Calculated properties

[transition-state theory on r2SCAN+rVV10] InGaZnO4 with an amorphous structure, reaction Ga-O + H2O → Ga-OH + H-O of one molecule with one Ga-O bond, one site chosen for a low-lying TS, bond length 1.91 Å, attacked Ga neighbors: 5 O, leaving O neighbors: 2 Ga + 1 In, angles to the bond: 104°, 105° (remark: not checked against measurements; a learned potential made the glass; other bonds change too; the search is unsure in glasses with a metal; a higher saddle may lie on the way; no tunnelling or back reaction): log10 of the reaction rate per bond in s⁻¹ at 400 °C, in equilibrium with the gas at 1 bar = 6.2, log10 of the reaction rate per bond in s⁻¹ at 900 °C, in equilibrium with the gas at 1 bar = 6.0
[transition-state theory on r2SCAN+rVV10] hydrogenated amorphous Si network (H12Si108) in which 10% of the atoms are H, reaction Si-Si + CH3OH → Si-OCH3 + H-Si of one molecule with one Si-Si bond, scission of a representative 2.36 Å Si–Si bond, attacked end attached to 4 Si, leaving end to 4 Si at 88°, 102° and 111° relative to the scissile bond (remark: not checked against measurements; a learned potential made the glass; some cells of the glass have a lower form; the highest of 3 saddles; no tunnelling or back reaction): log10 of the reaction rate per bond in s⁻¹ at 400 °C, in equilibrium with the gas at 1 bar = -17.9, log10 of the reaction rate per bond in s⁻¹ at 900 °C, in equilibrium with the gas at 1 bar = -8.4